| formula | case | method | remark | result |
|---|---|---|---|---|
| gaseous InMe3(SMe2) | name: (dimethyl sulfide)trimethylindium | ωB97M-V//ωB97X-D3(BJ) | the ion is at best metastable | In 5p character of the excess-electron orbital in the fragmented anion 56 %; In 5s character of the excess-electron orbital in the fragmented anion 18 %; C 2p character of the excess-electron orbital in the fragmented anion 9 %; H 1s character of the excess-electron orbital in the fragmented anion 7 %; contribution from outside the free atoms' occupied shells to the added electron's orbital in the fragmented anion 7 %; r$_{rms}$ of the excess-electron orbital (fragmented anion) 2.3 Å |
| gaseous InMe3(OH2) | name: aquatrimethylindium | ωB97M-V//ωB97X-D3(BJ) | - | In 5p character of the excess-electron orbital in the fragmented anion 47 %; In 5s character of the excess-electron orbital in the fragmented anion 18 %; C 2p character of the excess-electron orbital in the fragmented anion 10 %; H 1s character of the excess-electron orbital in the fragmented anion 9 %; contribution from outside the free atoms' occupied shells to the added electron's orbital in the fragmented anion 10 %; r$_{rms}$ of the excess-electron orbital (fragmented anion) 2.3 Å |
| gaseous InH3(PH3) | name: trihydrido(phosphine)indium | ωB97M-V//ωB97X-D3(BJ) | - | In 5p character of the excess-electron orbital in the fragmented anion 74 %; In 5s character of the excess-electron orbital in the fragmented anion 13 %; H 1s character of the excess-electron orbital in the fragmented anion 9 %; r$_{rms}$ of the excess-electron orbital (fragmented anion) 2.2 Å |
| gaseous InH(OH2) | name: aquahydridoindium | ωB97M-V//ωB97X-D3(BJ) | - | In 5p character of the excess-electron orbital in the fragmented anion 98 %; r$_{rms}$ of the excess-electron orbital (fragmented anion) 2.7 Å |